{"formula": "MgZnSnO4", "sg": "Imma", "xc": "MACE-MPA-0+D3(BJ) (machine-learned potential)", "G_VRH [GPa]": 65.30, "E_VRH [GPa]": 170.2, "polycrystalline Poisson's ratio ν (Hill average)": 0.303, "longitudinal acoustic velocity (polycrystalline average) [km/s]": 6.467, "polycrystalline shear wave velocity [km/s]": 3.438, "Debye temperature from elastic constants [K]": 503.9}
{"formula": "Ca4YScTe6", "sg": "C2/m", "xc": "MACE-MPA-0 (machine-learned potential)", "G_VRH [GPa]": 25.82, "E_VRH [GPa]": 63.85, "polycrystalline Poisson's ratio ν (Hill average)": 0.237, "longitudinal acoustic velocity (polycrystalline average) [km/s]": 3.945, "polycrystalline shear wave velocity [km/s]": 2.317, "Debye temperature from elastic constants [K]": 244.8}